First-principles data

PBEsol gives AgSn3P4 (Pm-3m) a modulus of elasticity in shear of 48 GPa and a Young's modulus E of 122 GPa.